Simulation summary

- CaZnAs [C2/m, monoclinic]: HSE12s computed lowest direct band-gap energy E_dir 1.182 eV, directionally averaged hole effective mass (harmonic mean) 0.616 m_0
- SnPtO4 [I41md, tetragonal]: HISS+SOC computed lowest direct band-gap energy E_dir 3.863 eV
- antimony thiophosphate [C2221, orthorhombic]: SCAN computed lowest direct band-gap energy E_dir 2.301 eV
- Sr2SiO4 [P21/m], (100) surface, 10.4 Å film: HISS computed lowest direct band-gap energy E_dir 5.412 eV
- Ba2NbN3 (0 0 1) surface [C2/c, monoclinic], t_film = 19.7 Å: r²SCAN computed lowest direct band-gap energy E_dir 2.214 eV
- IrSbAs [P21/c]: OFR2 computed lowest direct band-gap energy E_dir 0.899 eV
- PbSnSe2 [P4/nmm], (100) surface, 8.5 Å film: HSE06 computed lowest direct band-gap energy E_dir 1.268 eV
- Cd4AsSe2I (1 0 0) surface [I-42m, tetragonal], t_film = 9.3 Å: r²SCAN computed lowest direct band-gap energy E_dir 1.506 eV
- BeCN2 (1 0 0) surface [I-4m2, tetragonal], t_film = 8.9 Å: HISS computed lowest direct band-gap energy E_dir 6.099 eV
- K2CdGeO4 (1 0 0) surface [I-4, tetragonal], t_film = 11.8 Å: HISS computed lowest direct band-gap energy E_dir 4.530 eV
- RaGa2Br6 [R3], sheet, 1 layer: HSE06+D3(BJ) computed lowest direct band-gap energy E_dir 4.615 eV, directionally averaged hole effective mass (harmonic mean) 7.581 m_0
- ordered Mg0.5Hg0.5S, (010) slab, thickness t ≈ 9 Å (ordered-cell indices): vdW-DF3-opt1 computed lowest direct band-gap energy E_dir 1.398 eV